DFT results

At the r2SCAN with the RPA's correction level, a neutral missing Pt atom in ZnPt7 (space group Fm-3m) shows an energy of a vacancy of Pt with the RPA's correction of 1.30 eV.
At the r2SCAN with the RPA's correction level, a neutral missing Pt atom in Be2Pt3La (space group P6/mmm) shows an energy of a vacancy of Pt with the RPA's correction of 3.16 eV.
According to r2SCAN with the RPA's correction, a neutral missing Pt atom in SnPt5Sb (space group P4/mmm) has an energy of a vacancy of Pt with the RPA's correction of 0.38 eV.
According to r2SCAN with the RPA's correction, a neutral missing Pt atom in Pt5TiGe (space group P4/mmm) has an energy of a vacancy of Pt with the RPA's correction of 1.91 eV.